Calculated properties

With rVV10, we obtain for PtAsO2F6 (Cmmm) (remark: without LO-TO splitting) a highest phonon wavenumber at q = 0 (without LO–TO splitting) of 966 cm^-1.